First-principles data

Compound & Symmetry & Case & Method & Remark & Result \\
\hline
titanium disilicide & P2$_1$/m & - & PBEsol+DMFT & - & largest persistent d-electron local moment in the paramagnet 0.075 μ_B; largest instantaneous d-shell magnetic moment 1.633 μ_B; effective mass enhancement 1.099 \\
L12 CrNi3 & Pm-3m & +2% uniaxial strain along [001], other dimensions held & PBEsol+DMFT & - & largest persistent d-electron local moment in the paramagnet 2.875 μ_B; largest instantaneous d-shell magnetic moment 3.321 μ_B \\
Hf$_2$Mn$_3$Ga & R$\bar{3}$m & - & PBEsol+DMFT & - & largest persistent d-electron local moment in the paramagnet 0.725 μ_B; largest instantaneous d-shell magnetic moment 2.154 μ_B; effective mass enhancement 1.682 \\
MgScCo$_3$Ni & R3m & - & PBEsol+DMFT & - & largest persistent d-electron local moment in the paramagnet 0.564 μ_B; largest instantaneous d-shell magnetic moment 1.505 μ_B; effective mass enhancement 1.981 \\
titanium(IV) sulfide & Cm & - & PBEsol+DMFT & - & largest persistent d-electron local moment in the paramagnet 0.033 μ_B; largest instantaneous d-shell magnetic moment 1.450 μ_B \\
Y$_2$CoCuC & P4/mmm & with the lattice vectors of Y$_2$CoPdC & PBEsol+DMFT & - & largest persistent d-electron local moment in the paramagnet 0.136 μ_B; largest instantaneous d-shell magnetic moment 1.474 μ_B; effective mass enhancement 1.156 \\
vanadium disulfide & R$\bar{3}$m & +0.8% (0001) biaxial strain & PBEsol+DMFT & - & largest persistent d-electron local moment in the paramagnet 0.399 μ_B; largest instantaneous d-shell magnetic moment 1.825 μ_B; effective mass enhancement 1.404 \\
Mn$_3$Pb & P6$_3$/mmc & - & PBEsol+DMFT & - & largest persistent d-electron local moment in the paramagnet 3.684 μ_B; largest instantaneous d-shell magnetic moment 3.797 μ_B \\
YMoO$_3$ & Pnma & +2.4% uniaxial deformation along [001], cell otherwise fixed & PBEsol+DMFT & not the ground state & largest persistent d-electron local moment in the paramagnet 2.665 μ_B; largest instantaneous d-shell magnetic moment 2.857 μ_B \\
HfFe$_4$Au & F$\bar{4}$3m & - & PBEsol+DMFT & - & largest persistent d-electron local moment in the paramagnet 1.558 μ_B; largest instantaneous d-shell magnetic moment 2.256 μ_B; effective mass enhancement 3.709 \\
Sn2NbTe6 & C2/m & - & PBEsol+DMFT & - & largest persistent d-electron local moment in the paramagnet 0.150 μ_B; largest instantaneous d-shell magnetic moment 1.771 μ_B; effective mass enhancement 1.048 \\
CoBi$_2$O$_6$ & P$\bar{3}$1m & - & PBEsol+DMFT & - & largest persistent d-electron local moment in the paramagnet 2.824 μ_B; largest instantaneous d-shell magnetic moment 2.866 μ_B \\